Simulation summary

[r²SCAN] Pd8Ge (space group Cmmm): calculated band gap E_g = 0.00 eV
[r²SCAN] Sr5Ga6O14 (space group P2_1/c): ΔH_f = -2.56 eV atom⁻¹
[r²SCAN] Ba7Ru8O24 (space group Pm-3m): shear modulus G = 105 GPa, elastic modulus = 262 GPa
[r²SCAN] Li2Zn3GeP4 (space group I-42m): ΔH_f = -0.47 eV atom⁻¹
[r²SCAN] Mg2CdS3 (space group Cmc2_1): density = 3.04 g/cm³, E_hull (compound itself excluded from the hull) = 13 meV atom⁻¹, cohesive energy = 3.59 eV atom⁻¹
[r²SCAN] gadolinium tungstate (space group Pbcn) (remark: without LO-TO splitting): highest Γ-point phonon frequency = 1013 cm^-1
[r2SCAN+rVV10] NaBiTeSe (space group R3m), temperature: 300: max. principal κ_L (300 K, BTE, r2SCAN) = 1.53 W/m-K, κ_L (avg., isotopically pure, 300 K, r2SCAN-BTE) = 1.30 W/m-K, τ_4ph⁻¹/τ_tot⁻¹ for heat-carrying modes (r2SCAN-BTE, T = 300 K) = 11.0 %, phonon mean free path at 50% cumulative lattice thermal conductivity at 300 K (BTE, r2SCAN) = 10.0 nm, BTE-calculated LTC along the a axis at 300 K using r2SCAN = 1.53 W/m-K, lattice thermal conductivity along the b axis at 300 K (BTE, r2SCAN) = 1.53 W/m-K
[r²SCAN] AlC2P (space group Pmc21), temperature: 300, grain: 20: max. principal κ_L (300 K, BTE, r2SCAN) = 310.76 W/m-K, κ_L (avg., isotopically pure, 300 K, r2SCAN-BTE) = 266.38 W/m-K, τ_4ph⁻¹/τ_tot⁻¹ for heat-carrying modes (r2SCAN-BTE, T = 300 K) = 2.0 %, phonon mean free path at 50% cumulative lattice thermal conductivity at 300 K (BTE, r2SCAN) = 538.6 nm, BTE-calculated LTC along the a axis at 300 K using r2SCAN = 310.76 W/m-K, lattice thermal conductivity along the b axis at 300 K (BTE, r2SCAN) = 229.31 W/m-K
[r²SCAN] Rb2PdP2 (space group Cmcm), carriers: holes, per-atom: 0.1: superconducting T_c at 0.1 holes/atom (r2SCAN) = 10.4 K, r2SCAN-based critical temperature for superconductivity in anisotropic theory under p-type doping of 0.1 holes per atom = 11.0 K, EPC constant λ at a p-type doping level of 0.1 holes/atom (r2SCAN) = 1.66, r2SCAN logarithmically averaged phonon energy ħω_log at a doping of 0.1 holes per atom = 6.5 meV
[r²SCAN] aluminum sulfide (space group Cc): density = 2.28 g/cm³, E_hull (compound itself excluded from the hull) = -67 meV atom⁻¹, cohesive energy = 4.45 eV atom⁻¹ [measured: Al2S3 (P61): cohesive energy 4.59 eV per atom (heats of formation); Al2S3 (wurtzite): density 2550 kg/m³]
[r2SCANh] InPa3N6 (space group Cmc2_1): high-frequency dielectric constant ε_∞ = 8.80, wavenumber of the lowest optical phonon at the Γ point = 65 cm^-1, ω_max(Γ) with LO–TO splitting = 714 cm^-1
[r²SCAN] D03 TaW3: volume = 16.3 Å³/atom
[HSE06 with spin-orbit coupling where it matters, at 300 K] K6Mg3H4F8 (space group I-4m2), carriers: holes: hole density-of-states effective mass (HSE06) = 1.51 m_0
[HSE06] Ag2AuGe5P6 (space group I-42m): calculated smallest direct band-gap energy E_g,dir = 0.95 eV
[a fit to the RPA's screening (on r2SCAN's bands)] Ca4Sb2S (space group I-42d): screening wave vector = 1.19 Å⁻¹
[r²SCAN] PaCoSn (space group F-43m), temperature: 300: lattice contribution to the c-axis thermal conductivity at 300 K from Boltzmann transport theory at the r2SCAN level = 14.11 W/m-K
[Boltzmann equation in r2SCAN+U] Cs2Ni2W3O12 (space group P213), temperature: 300: mean relative phonon linewidth at 300 K (r2SCAN+U) = 5.9 %, relative coherence contribution to the lattice thermal conductivity at 300 K (r2SCAN+U) = 63 %
[r²SCAN] Zr4Al2C5 (space group P-3m1): shear modulus G = 146 GPa, elastic modulus = 352 GPa
[r2SCAN+rVV10] HgCd3As2Br2 (space group Pmma): averaged effective mass of the heavier carrier type (electron or hole) = 0.50 m_0
[r²SCAN] MnCo2Ga3 (space group P4/mmm): maximum atomic magnetic moment μ_max = 3.33 μB, μ_0M_s = 0.00 T, magnitude of the spin polarisation of the Fermi-level density of states = 0.00 %, min(E_non-FM) − E_FM = -9 meV per magnetic atom
[r2SCAN+rVV10] Ag3Ru4Te8SBr (space group Pmn2_1): ΔH_f = -0.30 eV atom⁻¹
[rev-vdW-DF2] SiN2S2O8F6 (space group C2/m): ΔH_f = -1.52 eV atom⁻¹
[r²SCAN] KMgP7 (space group P3_1): ΔH_f = -0.34 eV atom⁻¹
[r²SCAN] Zr8N7 (space group C2/m): B_0 = 237 GPa
[r²SCAN] garnet-type Ca3In2Si3O12: ΔH_f = -2.94 eV atom⁻¹
[r2SCAN+rVV10] Li8(NO3)6(O2) (space group P2_1/c): ΔH_f = -1.13 eV atom⁻¹
[r²SCAN] ordered In0.5Ga12.5N2 (space group R-3m): ΔH_f = 0.03 eV atom⁻¹
[r²SCAN] CdZn3Mn4S8 (space group Cmm2): ΔH_f = -1.02 eV atom⁻¹
[HSE06] LuBiCl6 (space group R-3): calculated smallest direct band-gap energy E_g,dir = 4.76 eV, bandgap calculated with spin–orbit coupling (SOC) = 3.53 eV
[r²SCAN] YScH2O2 (space group I-42d), temperature: 300: lattice contribution to the c-axis thermal conductivity at 300 K from Boltzmann transport theory at the r2SCAN level = 12.38 W/m-K
[r2SCAN's bands fitted to HSE06's (with spin-orbit coupling)] Ge2Te3 (space group P-31m), temperature: 600, bands: hse06, carriers: electrons, doping: 19: bandgap of the input band structure (HSE06 with SOC) = 0.70 eV
[r²SCAN] Au2SnSb (space group P4/mmm): ρ_ph(300 K) along the best-conducting direction (r2SCAN) = 10.88 micro-ohm cm, ratio of the largest to the smallest principal resistivity calculated with r2SCAN = 1.13, electrical resistivity due to phonon scattering at 77 K, calculated with Ziman's formula and the r2SCAN functional = 2.53 micro-ohm cm, temperature coefficient of the phonon-limited resistivity at 300 K in r2SCAN = 0.340 % per K, electron transport lifetime τ_tr at 300 K (Drude model, r2SCAN) = 4.8 fs, unscreened plasma frequency ω_p from the r²SCAN functional = 9.50 eV